Simulation summary

Task: estimate the DFT (r2SCAN) result for the (001) surface of NbPt₂Pd₆ (C2/m, no. 12) (thickness t = 17.7 Å).
Answer: surface energy 1.61 J m⁻²

Q: What does LAK give for ScInS2 (R-3m) (remark: doubtful: it includes the strain energy of another functional's geometry)?
A: The E_f is -1.55 eV atom⁻¹.

Task: estimate the rSCAN result for MgNi₄As₂ (P4₂/mnm, no. 136).
Answer: electronic DOS in a window of about ±0.4 eV centered on the Fermi energy 0.596 states/eV per atom

Q: What does hybrid DFT (HSE06) give for a (001) film of Nb₂Cu (thickness of about 9 Å, with substitution of the outermost Nb by Cr)?
A: The electronic DOS in a window of about ±0.2 eV centered on the Fermi energy is 0.469 states/eV per atom, the near-EF spin polarization is 20.36 % and the largest atomic spin magnetic moment is 3.368 μB.

Task: estimate the hybrid DFT (HSE06) result for a substitutional gallium impurity at the zinc site (Ga(Zn)) in Ba₂ZnTe₂F₂ (P4̄m2, no. 115) (1 in every 4 substituted).
Answer: calculated largest gap near EF 1.333 eV and calculated occupied-unoccupied gap 0.000 eV

Task: estimate the DFT (r2SCAN) result for a (100) film of CaAu₂GaAl (~8 Å thick).
Answer: electronic DOS in a window of about ±0.2 eV centered on the Fermi energy 0.541 states/eV per atom

Task: estimate the DFT-PBEsol result for Br substituting for Cl in AmOCl (P4/nmm) (1 in 8).
Answer: substitution energy 0.48 eV

Task: estimate the MACE-MPA-0 (machine-learned potential) result for the (100) surface of Cr4Ru (I4/m) (12.8 Å film).
Answer: surface energy 2.88 J m⁻²

Q: What does rVV10 give for a substitutional bromine impurity at the oxygen site (Br(O)) (site 5 of 5) in β-V₂O₅ (1 in every 20 substituted)?
A: The substitution energy is 4.86 eV.

Task: estimate the hybrid DFT (HSE06) result for a substitutional selenium impurity at the tellurium site (Se(Te)) (site 2 of 3) in BaLaCuTe₃ (Pnma, no. 62) (8.33% Se doping).
Answer: calculated largest gap near EF 1.415 eV and calculated occupied-unoccupied gap 1.415 eV

Q: What does DFT (r2SCAN) give for In substituting for Ag in SrMg9Ag2 (P6/mmm) (1 in 12)?
A: The electronic DOS in a window of about ±0.4 eV centered on the Fermi energy is 0.367 states/eV per atom.

Q: What does DFT-PBEsol give for the (001) surface of Li₂O (P4₂/mnm, no. 136) (thickness t = 13.8 Å)?
A: The IP is 4.89 eV.

Task: estimate the hybrid DFT (HSE06) result for a substitutional tin impurity at the gallium site (Sn(Ga)) in ZrGaAl₂ (I4/mmm, no. 139) (1 in every 9 substituted).
Answer: substitution energy 0.47 eV

Q: What does DFT-PBEsol give for a neutral tellurium monovacancy (V(Te)) (next to 2 Cd and 2 Zn) in ordered Cd₀.₇₅Zn₀.₂₅Se₀.₅Te₀.₅ (Pmm2, no. 25) (relative to the pure elements, supercell of 32 atoms)?
A: The energy of formation is 2.38 eV.

Task: estimate the DFT (r2SCAN) result for Pb12S10TeSe (C2/m).
Answer: mean atomic volume 27.6 A^3/atom

Task: estimate the HISS result for a neutral interstitial hydrogen atom (Hᵢ) in Mn₃FeNi₁₂ (Cmmm, no. 65) (simulation box of 32 atoms).
Answer: electronic DOS in a window of about ±0.4 eV centered on the Fermi energy 0.177 states/eV per atom, near-EF spin polarization -4.18 %, M_tot per cell 46.31 μB and largest atomic spin magnetic moment 3.998 μB

Q: What does r²SCAN+D3(BJ)-ATM give for a substitutional antimony impurity at the phosphorus site (Sb(P)) (site 3 of 3) in Ga₂Al₄P₃As₃ (Cm, no. 8) (1 in every 6 substituted)?
A: The calculated largest gap near EF is 1.487 eV and the calculated occupied-unoccupied gap is 1.487 eV.

Task: estimate the HISS result for the (10-10) surface of PtNi3 (R-3m) (4.5 Å film).
Answer: vacuum work function 4.63 eV

Q: What does PBEsol+D3(BJ) give for the (001) surface of LiO₂ (Pbca, no. 61) (thickness t = 7.4 Å)?
A: The CBM depth below vacuum is 4.33 eV.

Task: estimate the hybrid DFT (HSE06) result for Pd₂AuTe₆ (P3̄1m, no. 162).
Answer: calculated energy band gap 0.00 eV

Task: estimate the BEEF-vdW result for a neutral sulfur antisite on the lead site (S(Pb)) in ordered PbSnS₁.₅Te₀.₅ (P1̄, no. 2) (relative to the pure elements, supercell of 32 atoms) (remark: doubtful: it includes the strain energy of another functional's geometry).
Answer: energy of formation 1.86 eV

Q: What does DFT (r2SCAN) give for the (100) surface of SrPdRuGe₂ (I4̄m2, no. 119) (thickness t = 4.2 Å)?
A: The surface energy is 1.33 J m⁻².

Q: What does r²SCAN+SOC give for the (100) surface of Pd₂Cu₂Sn (C2/m, no. 12) (thickness t = 12.6 Å)?
A: The vacuum work function is 4.48 eV.

Task: estimate the DD-r²SCANH result for a neutral oxygen monovacancy (V(O)) in SrSbAsO₆ (P312, no. 149) (simulation box of 27 atoms).
Answer: calculated largest gap near EF 5.007 eV and calculated occupied-unoccupied gap 5.007 eV